Computed values

Cl6MgRb4 (R-3c); r²SCAN+rVV10; energy of formation -2.30 eV per atom
NSb3Ti5 (P6_3/mcm); r²SCAN; field gradient Vzz (Sb) -18.2 ×10²¹ V/m²; field gradient's asymmetry (Sb) 0.86; quadrupole coupling size (Sb) 239 MHz; highest NQR line (Sb) 64.6 MHz; field gradient Vzz (N) -0.45 ×10²¹ V/m²; field gradient's asymmetry (N) 0.00